DFT results

DD-PBE0 on HSE06 geometries predicts that the Nb-In pair (Nb_Sn–In_Sn) in cassiterite (SnO2) (charge +1, spin 1/2, about Cs symmetry, nucleus: Sn with 6 O at 1.99 to 2.16 Å, 2.16 Å from the atom with the most spin) (remark: the isotropic part lacks core polarization) has an a_iso(¹¹⁹Sn) of 113 MHz and an anisotropic ¹¹⁹Sn hyperfine coupling constant b (A∥ = a + 2b) of 4.45 MHz.